Relaxed structures from a DFT study of the step SiH2* → Si* + H2(g) (bridging the two atoms of one dimer (Ge and Ge)) on otherwise H-covered Si(001)-2×1, with its top layer of Ge

They can include metastable forms, forms that only their symmetry keeps from distorting, and reference structures, such as a clean host or a free molecule. Many lattices were held, and may come from another functional. Learned potentials proposed many of the starting structures, and made any amorphous part.

A slab (16 Ge, 48 H and 97 Si atoms), relaxed in r2SCAN+rVV10 with the first 64 atoms held:
161
Lattice="15.3748 0 0 0 15.3748 0 0 0 22" pbc="T T F"
H 1.922 0.789 4.75
H 5.766 0.789 4.75
H 9.609 0.789 4.75
H 13.453 0.789 4.75
H 1.922 3.055 4.75
H 5.766 3.055 4.75
H 9.609 3.055 4.75
H 13.453 3.055 4.75
H 1.922 4.633 4.75
H 5.766 4.633 4.75
H 9.609 4.633 4.75
H 13.453 4.633 4.75
H 1.922 6.899 4.75
H 5.766 6.899 4.75
H 9.609 6.899 4.75
H 13.453 6.899 4.75
H 1.922 8.476 4.75
H 5.766 8.476 4.75
H 9.609 8.476 4.75
H 13.453 8.476 4.75
H 1.922 10.742 4.75
H 5.766 10.742 4.75
H 9.609 10.742 4.75
H 13.453 10.742 4.75
H 1.922 12.32 4.75
H 5.766 12.32 4.75
H 9.609 12.32 4.75
H 13.453 12.32 4.75
H 1.922 14.586 4.75
H 5.766 14.586 4.75
H 9.609 14.586 4.75
H 13.453 14.586 4.75
Si 1.922 1.922 5.718
Si 5.766 1.922 5.718
Si 9.609 1.922 5.718
Si 13.453 1.922 5.718
Si 1.922 5.766 5.718
Si 5.766 5.766 5.718
Si 9.609 5.766 5.718
Si 13.453 5.766 5.718
Si 1.922 9.609 5.718
Si 5.766 9.609 5.718
Si 9.609 9.609 5.718
Si 13.453 9.609 5.718
Si 1.922 13.453 5.718
Si 5.766 13.453 5.718
Si 9.609 13.453 5.718
Si 13.453 13.453 5.718
Si 0 1.922 7.077
Si 3.844 1.922 7.077
Si 7.687 1.922 7.077
Si 11.531 1.922 7.077
Si 0 5.766 7.077
Si 3.844 5.766 7.077
Si 7.687 5.766 7.077
Si 11.531 5.766 7.077
Si 0 9.609 7.077
Si 3.844 9.609 7.077
Si 7.687 9.609 7.077
Si 11.531 9.609 7.077
Si 0 13.453 7.077
Si 3.844 13.453 7.077
Si 7.687 13.453 7.077
Si 11.531 13.453 7.077
Si 3.874 0 8.433
Si 7.659 0 8.434
Si 11.559 0 8.434
Si 15.345 0 8.433
Si 3.873 3.844 8.432
Si 7.655 3.842 8.428
Si 11.563 3.842 8.428
Si 15.346 3.844 8.432
Si 3.875 7.687 8.436
Si 7.662 7.687 8.437
Si 11.557 7.687 8.437
Si 15.343 7.687 8.436
Si 3.873 11.531 8.432
Si 7.655 11.533 8.428
Si 11.563 11.533 8.428
Si 15.346 11.531 8.432
Si 1.922 0 9.713
Si 9.609 0 9.718
Si 1.922 3.845 9.714
Si 9.609 3.838 9.697
Si 1.922 7.687 9.714
Si 9.609 7.687 9.727
Si 1.922 11.53 9.714
Si 9.609 11.536 9.697
Si 5.767 0 9.867
Si 13.452 0 9.867
Si 5.766 3.843 9.863
Si 13.453 3.843 9.863
Si 5.77 7.687 9.872
Si 13.449 7.687 9.872
Si 5.766 11.531 9.863
Si 13.453 11.531 9.863
Si 1.922 1.922 11.029
Si 9.609 1.927 11.027
Si 1.922 5.766 11.032
Si 9.609 5.751 11.026
Si 1.922 9.609 11.032
Si 9.609 9.624 11.026
Si 9.609 13.448 11.027
Si 1.922 13.452 11.029
Si 5.766 1.923 11.263
Si 13.452 1.923 11.263
Si 5.768 5.761 11.268
Si 13.45 5.761 11.268
Si 5.768 9.614 11.268
Si 13.45 9.614 11.268
Si 5.766 13.451 11.263
Si 13.452 13.451 11.263
Si 0.098 1.923 12.503
Si 3.746 1.923 12.503
Si 7.787 1.925 12.504
Si 11.431 1.925 12.504
Si 7.797 5.738 12.504
Si 11.422 5.738 12.505
Si 0.097 5.765 12.507
Si 3.747 5.765 12.507
Si 0.097 9.609 12.507
Si 3.747 9.609 12.507
Si 7.797 9.637 12.505
Si 11.422 9.637 12.505
Si 0.098 13.452 12.503
Si 3.746 13.452 12.503
Si 7.787 13.45 12.504
Si 11.431 13.45 12.504
Ge 0.676 0 13.778
Ge 3.168 0 13.778
Ge 8.364 0 13.774
Ge 10.855 0 13.774
Ge 0.676 3.843 13.782
Ge 3.168 3.843 13.781
Ge 8.365 3.833 13.804
Ge 10.854 3.833 13.804
Ge 0.675 7.687 13.783
Ge 3.169 7.687 13.783
Ge 8.228 7.687 13.754
Ge 10.992 7.688 13.755
Ge 0.676 11.532 13.782
Ge 3.168 11.531 13.782
Ge 8.364 11.542 13.804
Ge 10.854 11.542 13.804
H 0.11 0 15.208
H 3.734 0 15.208
H 7.798 -0.001 15.205
H 11.421 0 15.204
H 0.109 3.841 15.212
H 3.735 3.841 15.211
H 7.786 3.833 15.23
H 11.433 3.834 15.229
H 0.108 7.687 15.213
H 3.736 7.688 15.213
H 0.109 11.533 15.212
H 3.735 11.534 15.211
H 7.786 11.541 15.229
H 11.432 11.542 15.229
Si 9.609 7.685 15.639
H 9.61 6.451 16.459
H 9.609 8.917 16.464

A slab (16 Ge, 48 H and 97 Si atoms), relaxed in rev-vdW-DF2 with the first 64 atoms held:
161
Lattice="15.3748 0 0 0 15.3748 0 0 0 22" pbc="T T F"
H 1.922 0.789 4.75
H 5.766 0.789 4.75
H 9.609 0.789 4.75
H 13.453 0.789 4.75
H 1.922 3.055 4.75
H 5.766 3.055 4.75
H 9.609 3.055 4.75
H 13.453 3.055 4.75
H 1.922 4.633 4.75
H 5.766 4.633 4.75
H 9.609 4.633 4.75
H 13.453 4.633 4.75
H 1.922 6.899 4.75
H 5.766 6.899 4.75
H 9.609 6.899 4.75
H 13.453 6.899 4.75
H 1.922 8.476 4.75
H 5.766 8.476 4.75
H 9.609 8.476 4.75
H 13.453 8.476 4.75
H 1.922 10.742 4.75
H 5.766 10.742 4.75
H 9.609 10.742 4.75
H 13.453 10.742 4.75
H 1.922 12.32 4.75
H 5.766 12.32 4.75
H 9.609 12.32 4.75
H 13.453 12.32 4.75
H 1.922 14.586 4.75
H 5.766 14.586 4.75
H 9.609 14.586 4.75
H 13.453 14.586 4.75
Si 1.922 1.922 5.718
Si 5.766 1.922 5.718
Si 9.609 1.922 5.718
Si 13.453 1.922 5.718
Si 1.922 5.766 5.718
Si 5.766 5.766 5.718
Si 9.609 5.766 5.718
Si 13.453 5.766 5.718
Si 1.922 9.609 5.718
Si 5.766 9.609 5.718
Si 9.609 9.609 5.718
Si 13.453 9.609 5.718
Si 1.922 13.453 5.718
Si 5.766 13.453 5.718
Si 9.609 13.453 5.718
Si 13.453 13.453 5.718
Si 0 1.922 7.077
Si 3.844 1.922 7.077
Si 7.687 1.922 7.077
Si 11.531 1.922 7.077
Si 0 5.766 7.077
Si 3.844 5.766 7.077
Si 7.687 5.766 7.077
Si 11.531 5.766 7.077
Si 0 9.609 7.077
Si 3.844 9.609 7.077
Si 7.687 9.609 7.077
Si 11.531 9.609 7.077
Si 0 13.453 7.077
Si 3.844 13.453 7.077
Si 7.687 13.453 7.077
Si 11.531 13.453 7.077
Si 3.871 0 8.445
Si 7.661 0 8.445
Si 11.557 0 8.445
Si 15.347 0 8.445
Si 3.87 3.843 8.443
Si 7.659 3.844 8.442
Si 11.559 3.844 8.442
Si 15.348 3.843 8.443
Si 3.874 7.687 8.447
Si 7.658 7.687 8.446
Si 11.561 7.687 8.446
Si 15.345 7.687 8.447
Si 3.87 11.531 8.443
Si 7.659 11.531 8.442
Si 11.559 11.531 8.442
Si 15.349 11.531 8.443
Si 1.922 0 9.74
Si 9.609 0 9.743
Si 1.922 3.844 9.74
Si 9.609 3.855 9.735
Si 1.922 7.687 9.74
Si 9.609 7.687 9.742
Si 1.922 11.531 9.74
Si 9.609 11.52 9.735
Si 5.766 0 9.882
Si 13.452 0 9.882
Si 5.765 3.841 9.878
Si 13.454 3.841 9.878
Si 5.768 7.687 9.891
Si 13.451 7.687 9.891
Si 5.765 11.533 9.878
Si 13.454 11.533 9.878
Si 1.922 1.922 11.069
Si 9.609 1.93 11.063
Si 1.922 5.765 11.069
Si 9.609 5.778 11.079
Si 1.922 9.609 11.069
Si 9.609 9.596 11.079
Si 9.609 13.444 11.063
Si 1.922 13.453 11.069
Si 5.766 1.922 11.288
Si 13.453 1.922 11.288
Si 5.771 5.756 11.289
Si 13.447 5.756 11.289
Si 5.771 9.619 11.289
Si 13.447 9.619 11.289
Si 5.765 13.452 11.288
Si 13.453 13.452 11.288
Si 0.093 1.922 12.548
Si 3.751 1.922 12.548
Si 7.782 1.926 12.545
Si 11.437 1.926 12.545
Si 0.09 5.763 12.546
Si 3.754 5.763 12.546
Si 0.09 9.612 12.546
Si 3.754 9.611 12.546
Si 7.782 13.448 12.545
Si 11.436 13.448 12.545
Si 0.093 13.452 12.548
Si 3.751 13.452 12.548
Si 7.785 5.767 12.564
Si 11.433 5.768 12.564
Si 7.785 9.607 12.565
Si 11.433 9.608 12.564
Ge 0.667 0 13.843
Ge 3.177 0 13.843
Ge 8.355 0 13.836
Ge 10.863 0 13.836
Ge 0.667 3.844 13.844
Ge 3.177 3.844 13.844
Ge 0.664 7.688 13.84
Ge 3.18 7.687 13.84
Ge 0.667 11.531 13.844
Ge 3.177 11.531 13.844
Ge 8.356 3.84 13.855
Ge 10.863 3.84 13.855
Ge 8.355 11.535 13.855
Ge 10.863 11.535 13.855
Ge 7.885 7.687 13.967
Ge 11.333 7.688 13.967
H 0.083 0 15.281
H 3.761 0 15.281
H 7.771 -0.001 15.275
H 11.448 0.001 15.275
H 0.082 3.843 15.282
H 3.761 3.844 15.282
H 7.769 3.835 15.293
H 11.45 3.835 15.293
H 0.082 7.687 15.28
H 3.761 7.687 15.28
H 0.082 11.531 15.282
H 3.762 11.532 15.282
H 7.769 11.539 15.293
H 11.449 11.54 15.293
Si 9.609 7.687 15.583
H 9.61 6.453 16.428
H 9.609 8.919 16.429

A slab (16 Ge, 48 H and 97 Si atoms), relaxed in PBEsol with the first 64 atoms held:
161
Lattice="15.3748 0 0 0 15.3748 0 0 0 22" pbc="T T F"
H 1.922 0.789 4.75
H 5.766 0.789 4.75
H 9.609 0.789 4.75
H 13.453 0.789 4.75
H 1.922 3.055 4.75
H 5.766 3.055 4.75
H 9.609 3.055 4.75
H 13.453 3.055 4.75
H 1.922 4.633 4.75
H 5.766 4.633 4.75
H 9.609 4.633 4.75
H 13.453 4.633 4.75
H 1.922 6.899 4.75
H 5.766 6.899 4.75
H 9.609 6.899 4.75
H 13.453 6.899 4.75
H 1.922 8.476 4.75
H 5.766 8.476 4.75
H 9.609 8.476 4.75
H 13.453 8.476 4.75
H 1.922 10.742 4.75
H 5.766 10.742 4.75
H 9.609 10.742 4.75
H 13.453 10.742 4.75
H 1.922 12.32 4.75
H 5.766 12.32 4.75
H 9.609 12.32 4.75
H 13.453 12.32 4.75
H 1.922 14.586 4.75
H 5.766 14.586 4.75
H 9.609 14.586 4.75
H 13.453 14.586 4.75
Si 1.922 1.922 5.718
Si 5.766 1.922 5.718
Si 9.609 1.922 5.718
Si 13.453 1.922 5.718
Si 1.922 5.766 5.718
Si 5.766 5.766 5.718
Si 9.609 5.766 5.718
Si 13.453 5.766 5.718
Si 1.922 9.609 5.718
Si 5.766 9.609 5.718
Si 9.609 9.609 5.718
Si 13.453 9.609 5.718
Si 1.922 13.453 5.718
Si 5.766 13.453 5.718
Si 9.609 13.453 5.718
Si 13.453 13.453 5.718
Si 0 1.922 7.077
Si 3.844 1.922 7.077
Si 7.687 1.922 7.077
Si 11.531 1.922 7.077
Si 0 5.766 7.077
Si 3.844 5.766 7.077
Si 7.687 5.766 7.077
Si 11.531 5.766 7.077
Si 0 9.609 7.077
Si 3.844 9.609 7.077
Si 7.687 9.609 7.077
Si 11.531 9.609 7.077
Si 0 13.453 7.077
Si 3.844 13.453 7.077
Si 7.687 13.453 7.077
Si 11.531 13.453 7.077
Si 3.875 0 8.433
Si 7.657 0 8.433
Si 11.562 0 8.433
Si 15.344 0 8.433
Si 3.874 3.844 8.432
Si 7.652 3.842 8.427
Si 11.567 3.841 8.427
Si 15.344 3.844 8.432
Si 3.878 7.687 8.436
Si 7.661 7.687 8.438
Si 11.558 7.687 8.438
Si 15.341 7.687 8.436
Si 3.874 11.531 8.432
Si 7.652 11.533 8.427
Si 11.567 11.533 8.427
Si 15.344 11.531 8.432
Si 1.922 0 9.713
Si 9.609 0 9.715
Si 1.922 3.844 9.713
Si 9.61 3.838 9.693
Si 1.922 7.687 9.713
Si 9.609 7.687 9.73
Si 1.922 11.53 9.713
Si 9.609 11.537 9.692
Si 5.766 0 9.867
Si 13.453 0 9.867
Si 5.765 3.844 9.865
Si 13.454 3.845 9.865
Si 5.77 7.688 9.874
Si 13.449 7.687 9.874
Si 5.765 11.53 9.865
Si 13.454 11.53 9.865
Si 1.922 1.922 11.031
Si 9.609 1.927 11.025
Si 9.609 5.748 11.028
Si 1.922 5.766 11.033
Si 1.922 9.609 11.033
Si 9.609 9.626 11.028
Si 9.609 13.448 11.025
Si 1.922 13.453 11.031
Si 5.764 1.923 11.261
Si 13.454 1.923 11.262
Si 5.767 5.761 11.269
Si 13.451 5.761 11.27
Si 5.767 9.614 11.27
Si 13.452 9.614 11.27
Si 5.764 13.452 11.262
Si 13.454 13.452 11.262
Si 0.098 1.922 12.505
Si 3.746 1.922 12.504
Si 7.786 1.921 12.499
Si 11.432 1.921 12.499
Si 7.795 5.731 12.504
Si 11.423 5.731 12.505
Si 0.098 5.765 12.508
Si 3.746 5.765 12.508
Si 0.098 9.609 12.508
Si 3.746 9.609 12.508
Si 7.796 9.643 12.505
Si 11.423 9.643 12.505
Si 0.098 13.453 12.504
Si 3.746 13.452 12.505
Si 7.786 13.453 12.499
Si 11.432 13.453 12.499
Ge 8.266 7.687 13.734
Ge 10.952 7.687 13.734
Ge 0.68 0 13.777
Ge 3.164 0 13.777
Ge 8.368 0 13.77
Ge 10.851 0 13.77
Ge 0.68 3.843 13.78
Ge 3.164 3.843 13.78
Ge 8.368 3.825 13.798
Ge 10.849 3.825 13.798
Ge 0.679 7.688 13.782
Ge 3.164 7.687 13.782
Ge 0.68 11.532 13.78
Ge 3.163 11.532 13.78
Ge 8.369 11.55 13.798
Ge 10.85 11.55 13.798
H 0.118 -0.001 15.218
H 3.726 0.001 15.218
H 7.805 0 15.21
H 11.414 0.001 15.21
H 0.118 3.84 15.22
H 3.726 3.841 15.22
H 7.796 3.825 15.234
H 11.421 3.825 15.234
H 0.117 7.687 15.222
H 3.727 7.688 15.222
H 0.118 11.534 15.22
H 3.726 11.535 15.22
H 7.797 11.549 15.234
H 11.422 11.55 15.234
Si 9.609 7.687 15.659
H 9.611 6.442 16.494
H 9.608 8.931 16.494

A slab (16 Ge, 46 H and 97 Si atoms), relaxed in r2SCAN+rVV10 with the first 64 atoms held:
159
Lattice="15.3748 0 0 0 15.3748 0 0 0 21" pbc="T T F"
H 1.922 0.789 4.75
H 5.766 0.789 4.75
H 9.609 0.789 4.75
H 13.453 0.789 4.75
H 1.922 3.055 4.75
H 5.766 3.055 4.75
H 9.609 3.055 4.75
H 13.453 3.055 4.75
H 1.922 4.633 4.75
H 5.766 4.633 4.75
H 9.609 4.633 4.75
H 13.453 4.633 4.75
H 1.922 6.899 4.75
H 5.766 6.899 4.75
H 9.609 6.899 4.75
H 13.453 6.899 4.75
H 1.922 8.476 4.75
H 5.766 8.476 4.75
H 9.609 8.476 4.75
H 13.453 8.476 4.75
H 1.922 10.742 4.75
H 5.766 10.742 4.75
H 9.609 10.742 4.75
H 13.453 10.742 4.75
H 1.922 12.32 4.75
H 5.766 12.32 4.75
H 9.609 12.32 4.75
H 13.453 12.32 4.75
H 1.922 14.586 4.75
H 5.766 14.586 4.75
H 9.609 14.586 4.75
H 13.453 14.586 4.75
Si 1.922 1.922 5.718
Si 5.766 1.922 5.718
Si 9.609 1.922 5.718
Si 13.453 1.922 5.718
Si 1.922 5.766 5.718
Si 5.766 5.766 5.718
Si 9.609 5.766 5.718
Si 13.453 5.766 5.718
Si 1.922 9.609 5.718
Si 5.766 9.609 5.718
Si 9.609 9.609 5.718
Si 13.453 9.609 5.718
Si 1.922 13.453 5.718
Si 5.766 13.453 5.718
Si 9.609 13.453 5.718
Si 13.453 13.453 5.718
Si 0 1.922 7.077
Si 3.844 1.922 7.077
Si 7.687 1.922 7.077
Si 11.531 1.922 7.077
Si 0 5.766 7.077
Si 3.844 5.766 7.077
Si 7.687 5.766 7.077
Si 11.531 5.766 7.077
Si 0 9.609 7.077
Si 3.844 9.609 7.077
Si 7.687 9.609 7.077
Si 11.531 9.609 7.077
Si 0 13.453 7.077
Si 3.844 13.453 7.077
Si 7.687 13.453 7.077
Si 11.531 13.453 7.077
Si 3.872 -0.001 8.432
Si 7.658 -0.001 8.432
Si 11.56 -0.001 8.432
Si 15.346 -0.001 8.432
Si 3.87 3.842 8.428
Si 7.664 3.847 8.439
Si 11.554 3.847 8.439
Si 15.348 3.842 8.428
Si 3.874 7.688 8.434
Si 7.66 7.686 8.436
Si 11.559 7.686 8.436
Si 15.345 7.688 8.434
Si 3.873 11.53 8.434
Si 7.653 11.533 8.427
Si 11.565 11.533 8.427
Si 15.346 11.53 8.434
Si 9.609 0.004 9.712
Si 1.922 3.841 9.712
Si 9.609 3.867 9.74
Si 1.922 7.686 9.715
Si 9.609 7.683 9.722
Si 1.922 11.529 9.716
Si 9.609 11.541 9.692
Si 1.922 15.373 9.714
Si 5.762 3.836 9.855
Si 13.456 3.836 9.855
Si 5.767 7.683 9.868
Si 13.452 7.683 9.868
Si 5.767 11.528 9.867
Si 13.451 11.528 9.868
Si 5.765 15.372 9.863
Si 13.454 15.372 9.863
Si 1.922 1.92 11.031
Si 9.609 1.926 11.028
Si 1.922 5.763 11.029
Si 1.922 9.607 11.034
Si 9.609 9.619 11.009
Si 1.922 13.451 11.032
Si 9.609 13.454 11.025
Si 9.609 5.795 11.088
Si 5.765 1.919 11.259
Si 13.454 1.919 11.258
Si 5.755 5.751 11.252
Si 13.464 5.751 11.252
Si 5.771 9.605 11.27
Si 13.448 9.605 11.27
Si 5.765 13.451 11.263
Si 13.454 13.451 11.263
Si 0.097 1.92 12.503
Si 3.746 1.92 12.503
Si 7.785 1.928 12.498
Si 11.434 1.927 12.498
Si 0.1 5.761 12.502
Si 3.743 5.761 12.503
Si 7.749 5.775 12.53
Si 11.471 5.775 12.53
Si 0.097 9.607 12.509
Si 3.747 9.607 12.509
Si 7.811 9.628 12.498
Si 11.408 9.628 12.498
Si 0.099 13.451 12.506
Si 3.745 13.451 12.506
Si 7.786 13.457 12.501
Si 11.432 13.457 12.501
Ge 0.676 -0.001 13.782
Ge 3.168 -0.001 13.782
Ge 8.363 0.007 13.777
Ge 10.854 0.006 13.777
Ge 0.676 3.841 13.781
Ge 3.167 3.84 13.782
Ge 8.363 3.844 13.794
Ge 10.857 3.843 13.794
Ge 0.675 7.682 13.782
Ge 3.168 7.682 13.782
Ge 0.676 11.53 13.785
Ge 3.168 11.53 13.784
Ge 8.365 11.543 13.79
Ge 10.853 11.542 13.79
Ge 8.174 7.714 13.865
Ge 11.045 7.714 13.865
H 0.109 -0.001 15.211
H 3.735 0 15.211
H 7.796 0.001 15.206
H 11.421 0.002 15.206
H 0.106 3.841 15.21
H 3.735 3.842 15.21
H 7.799 3.791 15.223
H 11.421 3.792 15.222
H 0.109 7.679 15.212
H 3.735 7.68 15.212
H 0.11 11.531 15.214
H 3.734 11.532 15.214
H 7.787 11.528 15.214
H 11.431 11.528 15.214
Si 9.609 6.686 15.396

A slab (16 Ge, 46 H and 97 Si atoms), relaxed in rev-vdW-DF2 with the first 64 atoms held:
159
Lattice="15.3748 0 0 0 15.3748 0 0 0 21" pbc="T T F"
H 1.922 0.789 4.75
H 5.766 0.789 4.75
H 9.609 0.789 4.75
H 13.453 0.789 4.75
H 1.922 3.055 4.75
H 5.766 3.055 4.75
H 9.609 3.055 4.75
H 13.453 3.055 4.75
H 1.922 4.633 4.75
H 5.766 4.633 4.75
H 9.609 4.633 4.75
H 13.453 4.633 4.75
H 1.922 6.899 4.75
H 5.766 6.899 4.75
H 9.609 6.899 4.75
H 13.453 6.899 4.75
H 1.922 8.476 4.75
H 5.766 8.476 4.75
H 9.609 8.476 4.75
H 13.453 8.476 4.75
H 1.922 10.742 4.75
H 5.766 10.742 4.75
H 9.609 10.742 4.75
H 13.453 10.742 4.75
H 1.922 12.32 4.75
H 5.766 12.32 4.75
H 9.609 12.32 4.75
H 13.453 12.32 4.75
H 1.922 14.586 4.75
H 5.766 14.586 4.75
H 9.609 14.586 4.75
H 13.453 14.586 4.75
Si 1.922 1.922 5.718
Si 5.766 1.922 5.718
Si 9.609 1.922 5.718
Si 13.453 1.922 5.718
Si 1.922 5.766 5.718
Si 5.766 5.766 5.718
Si 9.609 5.766 5.718
Si 13.453 5.766 5.718
Si 1.922 9.609 5.718
Si 5.766 9.609 5.718
Si 9.609 9.609 5.718
Si 13.453 9.609 5.718
Si 1.922 13.453 5.718
Si 5.766 13.453 5.718
Si 9.609 13.453 5.718
Si 13.453 13.453 5.718
Si 0 1.922 7.077
Si 3.844 1.922 7.077
Si 7.687 1.922 7.077
Si 11.531 1.922 7.077
Si 0 5.766 7.077
Si 3.844 5.766 7.077
Si 7.687 5.766 7.077
Si 11.531 5.766 7.077
Si 0 9.609 7.077
Si 3.844 9.609 7.077
Si 7.687 9.609 7.077
Si 11.531 9.609 7.077
Si 0 13.453 7.077
Si 3.844 13.453 7.077
Si 7.687 13.453 7.077
Si 11.531 13.453 7.077
Si 3.87 -0.001 8.443
Si 7.659 -0.001 8.443
Si 11.559 -0.001 8.443
Si 15.348 -0.001 8.443
Si 3.868 3.842 8.44
Si 15.35 3.842 8.44
Si 3.873 7.688 8.446
Si 7.66 7.686 8.447
Si 11.559 7.686 8.447
Si 15.346 7.688 8.446
Si 3.872 11.53 8.446
Si 7.655 11.533 8.439
Si 11.564 11.532 8.439
Si 15.346 11.53 8.446
Si 7.666 3.847 8.45
Si 11.552 3.847 8.45
Si 1.922 -0.001 9.739
Si 9.609 0.003 9.737
Si 1.922 3.842 9.738
Si 1.922 7.687 9.739
Si 9.609 7.683 9.745
Si 1.922 11.53 9.74
Si 9.609 11.541 9.719
Si 9.609 3.869 9.766
Si 5.762 3.835 9.872
Si 13.456 3.835 9.872
Si 5.766 7.683 9.887
Si 13.452 7.683 9.887
Si 5.768 11.527 9.887
Si 13.451 11.526 9.887
Si 5.764 15.37 9.88
Si 13.454 15.37 9.88
Si 9.609 9.617 11.046
Si 1.922 1.921 11.068
Si 9.609 1.926 11.063
Si 1.922 5.764 11.067
Si 9.609 5.798 11.125
Si 1.922 9.608 11.07
Si 1.922 13.452 11.068
Si 9.609 13.454 11.064
Si 5.764 1.917 11.283
Si 13.455 1.917 11.283
Si 13.461 5.75 11.277
Si 5.757 5.75 11.277
Si 5.772 9.604 11.299
Si 13.446 9.604 11.298
Si 5.764 13.451 11.289
Si 13.454 13.451 11.29
Si 0.092 1.92 12.546
Si 3.751 1.92 12.546
Si 7.779 1.928 12.538
Si 11.439 1.928 12.538
Si 0.094 5.761 12.545
Si 3.75 5.761 12.544
Si 7.808 9.625 12.545
Si 11.411 9.625 12.544
Si 0.094 13.451 12.548
Si 3.75 13.451 12.548
Si 7.781 13.459 12.545
Si 11.438 13.459 12.545
Si 7.746 5.787 12.572
Si 11.473 5.787 12.573
Si 0.092 9.607 12.551
Si 3.752 9.607 12.551
Ge 0.667 -0.001 13.843
Ge 3.177 -0.001 13.843
Ge 8.355 0.009 13.838
Ge 10.864 0.009 13.838
Ge 0.667 3.841 13.842
Ge 3.177 3.84 13.842
Ge 8.353 3.848 13.847
Ge 10.866 3.848 13.847
Ge 0.666 7.682 13.842
Ge 3.178 7.682 13.842
Ge 0.667 11.53 13.845
Ge 3.177 11.529 13.845
Ge 8.356 11.544 13.851
Ge 10.862 11.543 13.851
Ge 8.133 7.718 13.955
Ge 11.087 7.718 13.956
H 0.082 -0.001 15.281
H 3.762 0 15.281
H 7.769 0.004 15.276
H 11.449 0.005 15.276
H 0.08 3.841 15.28
H 3.763 3.842 15.279
H 7.775 3.792 15.287
H 11.443 3.792 15.288
H 0.082 7.679 15.281
H 3.762 7.68 15.281
H 0.082 11.531 15.283
H 3.762 11.532 15.283
H 7.76 11.528 15.284
H 11.459 11.529 15.284
Si 9.609 6.627 15.438

A slab (16 Ge, 46 H and 97 Si atoms), relaxed in PBEsol with the first 64 atoms held:
159
Lattice="15.3748 0 0 0 15.3748 0 0 0 21" pbc="T T F"
H 1.922 0.789 4.75
H 5.766 0.789 4.75
H 9.609 0.789 4.75
H 13.453 0.789 4.75
H 1.922 3.055 4.75
H 5.766 3.055 4.75
H 9.609 3.055 4.75
H 13.453 3.055 4.75
H 1.922 4.633 4.75
H 5.766 4.633 4.75
H 9.609 4.633 4.75
H 13.453 4.633 4.75
H 1.922 6.899 4.75
H 5.766 6.899 4.75
H 9.609 6.899 4.75
H 13.453 6.899 4.75
H 1.922 8.476 4.75
H 5.766 8.476 4.75
H 9.609 8.476 4.75
H 13.453 8.476 4.75
H 1.922 10.742 4.75
H 5.766 10.742 4.75
H 9.609 10.742 4.75
H 13.453 10.742 4.75
H 1.922 12.32 4.75
H 5.766 12.32 4.75
H 9.609 12.32 4.75
H 13.453 12.32 4.75
H 1.922 14.586 4.75
H 5.766 14.586 4.75
H 9.609 14.586 4.75
H 13.453 14.586 4.75
Si 1.922 1.922 5.718
Si 5.766 1.922 5.718
Si 9.609 1.922 5.718
Si 13.453 1.922 5.718
Si 1.922 5.766 5.718
Si 5.766 5.766 5.718
Si 9.609 5.766 5.718
Si 13.453 5.766 5.718
Si 1.922 9.609 5.718
Si 5.766 9.609 5.718
Si 9.609 9.609 5.718
Si 13.453 9.609 5.718
Si 1.922 13.453 5.718
Si 5.766 13.453 5.718
Si 9.609 13.453 5.718
Si 13.453 13.453 5.718
Si 0 1.922 7.077
Si 3.844 1.922 7.077
Si 7.687 1.922 7.077
Si 11.531 1.922 7.077
Si 0 5.766 7.077
Si 3.844 5.766 7.077
Si 7.687 5.766 7.077
Si 11.531 5.766 7.077
Si 0 9.609 7.077
Si 3.844 9.609 7.077
Si 7.687 9.609 7.077
Si 11.531 9.609 7.077
Si 0 13.453 7.077
Si 3.844 13.453 7.077
Si 7.687 13.453 7.077
Si 11.531 13.453 7.077
Si 3.874 0 8.432
Si 7.656 0 8.432
Si 11.562 0 8.432
Si 15.344 -0.001 8.431
Si 3.871 3.841 8.427
Si 7.662 3.846 8.437
Si 11.556 3.846 8.437
Si 15.347 3.841 8.427
Si 3.876 7.688 8.433
Si 7.657 7.687 8.435
Si 11.561 7.686 8.435
Si 15.343 7.688 8.433
Si 3.876 11.53 8.434
Si 7.65 11.532 8.426
Si 11.568 11.532 8.427
Si 15.343 11.53 8.434
Si 9.609 0.007 9.712
Si 1.922 3.84 9.71
Si 9.609 3.869 9.735
Si 1.922 7.685 9.712
Si 9.609 7.682 9.718
Si 1.922 11.528 9.712
Si 9.609 11.542 9.69
Si 1.922 15.372 9.711
Si 5.761 3.834 9.853
Si 13.457 3.834 9.853
Si 5.767 7.684 9.869
Si 13.452 7.684 9.869
Si 5.768 11.527 9.87
Si 13.451 11.527 9.87
Si 5.765 15.373 9.865
Si 13.453 15.372 9.864
Si 1.922 1.919 11.029
Si 9.609 1.93 11.029
Si 1.922 5.762 11.028
Si 1.922 9.606 11.032
Si 9.609 9.619 11.008
Si 1.922 13.451 11.03
Si 9.609 13.455 11.025
Si 9.609 5.792 11.083
Si 5.752 5.749 11.247
Si 13.466 5.749 11.246
Si 5.765 1.92 11.259
Si 13.453 1.92 11.259
Si 5.772 9.604 11.272
Si 13.447 9.604 11.272
Si 5.765 13.452 11.263
Si 13.454 13.452 11.263
Si 0.098 1.919 12.501
Si 3.746 1.919 12.501
Si 7.784 1.936 12.5
Si 11.434 1.936 12.5
Si 0.1 5.76 12.5
Si 3.743 5.76 12.5
Si 7.748 5.784 12.518
Si 11.471 5.784 12.518
Si 0.098 9.607 12.507
Si 3.746 9.606 12.507
Si 7.813 9.632 12.501
Si 11.406 9.632 12.501
Si 0.099 13.451 12.504
Si 3.745 13.451 12.504
Si 7.787 13.461 12.499
Si 11.432 13.461 12.5
Ge 0.68 -0.001 13.776
Ge 8.368 0.013 13.772
Ge 10.851 0.013 13.772
Ge 0.68 3.84 13.776
Ge 3.163 3.839 13.776
Ge 8.368 3.86 13.79
Ge 10.851 3.86 13.79
Ge 0.679 7.682 13.776
Ge 3.165 7.681 13.776
Ge 0.68 11.529 13.779
Ge 3.164 11.529 13.779
Ge 8.369 11.549 13.789
Ge 10.85 11.549 13.789
Ge 3.164 15.373 13.776
Ge 8.18 7.712 13.863
Ge 11.039 7.713 13.864
H 3.727 -0.001 15.216
H 7.805 0.004 15.212
H 11.413 0.005 15.213
H 0.115 3.841 15.215
H 3.728 3.841 15.215
H 7.813 3.814 15.234
H 11.406 3.815 15.234
H 0.116 7.678 15.216
H 3.727 7.679 15.216
H 0.118 11.53 15.219
H 3.726 11.531 15.219
H 7.794 11.534 15.224
H 11.425 11.535 15.224
H 0.117 15.373 15.216
Si 9.609 6.549 15.307
